DFT results

- TiVCl6 [#12], Cd_V, sublattice concentration 1/4: r²SCAN (remark: doubtful: it includes the strain energy of another functional's geometry) ΔE_sub 1.63 eV
- Mg2WO5 [#63], F_O (3-fold site), sublattice concentration 1/30: DD-r2SCANH calculated occupied-unoccupied gap 2.656 eV, total magnetic moment per cell 1 Bohr magnetons, maximum local spin moment 0.462 Bohr magnetons
- Ti12ZnSn3 [#229]: r²SCAN near-Fermi-level density of states (DOS, window half-width ≈ 0.4 eV) 1.274 states/eV per atom, enthalpy of mixing ΔH_mix from the Pm-3m end members Ti3Sn and Ti3Zn 3.697 meV/atom
- LaZr4Se8 [#166], W_Zr (site 2 of 2), sublattice concentration 1/16: PET-OMat-S (machine-learned potential) ΔE_sub 3.76 eV